Simulation summary

Au4 In7 Sb1 [P-43m, cubic] by MS-PBEl → heat of formation -0.3 eV per atom
Ga1 In2 N4 Y1 [Pm, monoclinic] by LDA (remark: doubtful: it includes the strain energy of another functional's geometry) → heat of formation -0.7 eV per atom
F4 K2 Nb1 [I4/mmm, tetragonal] by PBEsol → heat of formation -2.2 eV per atom
Ag5 Au1 Fr2 S4 [C2/m, monoclinic] by r²SCAN → heat of formation -0.5 eV per atom